Computed values

Calculations on the (100) surface plane of orthorhombic lanthanum lutetium oxide (LaLuO3) (Pnma, #62) (9.0 Å thin film) with PBE+D3(BJ) yield an electron affinity χ of 2.2 eV. Calculations on the (11-20) surface plane of rhombohedral lanthanum silver oxide (LaAgO2) (R-3m, #166) (5.7 Å thin film) with HSE06@PBE yield an electron affinity χ of 1.4 eV. Calculations on the (110) surface of rock-salt CsF (Fm-3m) (6.3 Å film) with HSE06@PBE yield an electron affinity χ of 0.8 eV. Calculations on a (010)-oriented monoclinic Al4PAsSb2 surface (Cm, #8) (8.3 Å thin film) with HSE06 yield an electron affinity χ of 3.9 eV. Measurements on bulk AgCl (Fm-3m) find a band gap of 3.33 eV. With HSE06, we obtain for the (110) surface of rock-salt AgCl (Fm-3m) (11.9 Å film) a calculated VBM–CBM gap of 2.6 eV. Calculations on TiSnS3Se (P3m1) with vdW-DF-cx yield a calculated energy gap between occupied and unoccupied states of 0.100 eV. With PET-OMat-S (machine-learned potential), we obtain for Ga2PAs (P-4m2) a formation energy per atom of -0.4 eV atom⁻¹. With PBEsol, we obtain for Mn_Fe in monoclinic iron cobalt boride (FeCoB2) (P2_1/m, #11) (with 12.5% manganese) an a-axis length of 3.925 Å, a b of 3.004 Å, a lattice constant c of 5.188 Å, a mean distance between the dopant and its 7 nearest neighbours of 2.129 Å and a ΔV_atom/V_atom of 0.295 %. Calculations on Hf_Ti (15-fold site) in hexagonal titanium niobium silicide (Ti7Nb3Si6) (P-62m, #189) (1 out of 14) with r²SCAN yield an a-axis length of 7.481 Å, a lattice constant c of 5.113 Å, a mean distance between the dopant and its 15 nearest neighbours of 3.047 Å and a ΔV_atom/V_atom of 0.776 %. With LDA, we obtain for a sheet of monoclinic SnGeSe2 (P2_1/m, #11) (2 monolayers) an electron affinity χ of 4.5 eV. Calculations on trigonal Cu2FI (P3m1, #156) with PBEsol (remark: doubtful) yield a mean density of states in a window of roughly ±0.4 eV centred on E_F of 0.108 states/eV per atom. With r²SCAN, we obtain for Ru_Fe (site 2 of 2) in hexagonal intermetallic TaFe2 (P6_3/mmc, #194) (with 12.5% ruthenium) a mean density of states in a window of roughly ±0.4 eV centred on E_F of 0.934 states/eV per atom, a spin polarisation in the vicinity of the Fermi level of 16.83 %, a total spin magnetic moment of the cell of 15.88 μB and a maximum local spin moment of 2.528 μB. Calculations on a (110)-oriented half-Heusler TiCoSb surface (10.4 Å thin film) with r²SCAN yield an ionisation energy of 4.4 eV. Calculations on monoclinic Hg2TeO4 (P2/c, #13) with MACE-MPA-0+D3(BJ) (machine-learned potential) yield a bulk modulus B_0 of 27 GPa. With HSE06, we obtain for V_Ge^{0} in rhombohedral Si3Ge3N8 (R3, #146) (supercell of 28 atoms) a calculated widest DOS gap near the Fermi level E_F of 2.162 eV, a calculated energy gap between occupied and unoccupied states of 1.391 eV, a total spin magnetic moment of the cell of 4 μB and a maximum local spin moment of 0.578 μB. With PBEsol, we obtain for the (10-10) surface plane of hexagonal iron antimonide (FeSb) (P6_3/mmc, #194) (10.3 Å thin film) a surface energy per unit area of 1.4 J/m². With LDA, we obtain for rhombohedral indium gallium aluminum selenide (InGaAl2Se6) (R3, #146) a modulus of rigidity (Hill average) of 29.42 GPa, a Young's modulus (Voigt–Reuss–Hill average) of 78.00 GPa, a largest normal-mode wavenumber at the simulation cell's Brillouin-zone center of 304.8 cm⁻¹, an excess enthalpy over a mechanical mixture of R32 GaAlSe3 and R32 InAlSe3 of 2.515 meV/atom, a ν_H of 0.326 and a longitudinal wave velocity of the polycrystalline aggregate of 4.541 km/s. Calculations on In2GaAlO6 (Cm) with r²SCAN yield a volume per atom of 11 Å3/atom. Calculations on rutile-type IrO2 with LDA yield a mean density of states in a window of roughly ±0.2 eV centred on E_F of 0.504 states/eV per atom. With PBE, we obtain for Ge_S^{0} in monoclinic Ge2STe (Pm, #6) (32-atom supercell, elemental reference states) (remark: doubtful: it includes the strain energy of another functional's geometry) an E_form of 1.3 eV. Experiment gives BN (P63mc) a = 2.55, c = 4.215 Å (wurtzite (B4), X-ray powder diffraction) and a density of 3.49 g/cm³ (wurtzite, calculated from X-ray data). Calculations on w-BN with PBEsol yield an a-axis length of 2.541 Å, a lattice constant c of 4.203 Å, a ρ_calc of 3.507 g/cm^3, a mean distance to the closest neighbouring atom of 1.559 Å and a mean bond length at the N site for 4-fold coordination of 1.563 Å. Calculations on a (110)-oriented orthorhombic intermetallic Fe2PtNi surface (Pmmm, #47) (6.3 Å thin film) with optB88-vdW yield a mean density of states in a window of roughly ±0.2 eV centred on E_F of 0.831 states/eV per atom, a spin polarisation in the vicinity of the Fermi level of -69.26 % and a maximum local spin moment of 2.932 μB. With r²SCAN, we obtain for a (001)-oriented monoclinic intermetallic CoAl surface (C2/m, #12) (3.9 Å thin film) a mean density of states in a window of roughly ±0.2 eV centred on E_F of 0.755 states/eV per atom, a spin polarisation in the vicinity of the Fermi level of -37.84 % and a maximum local spin moment of 1.418 μB. With LDA (VWN), we obtain for tetragonal zinc tin telluride (ZnSnTe2) (P4/mmm, #123) (remark: doubtful: it includes the strain energy of another functional's geometry) an excess enthalpy over a mechanical mixture of Fm-3m SnTe and Fm-3m ZnTe of 65.91 meV/atom.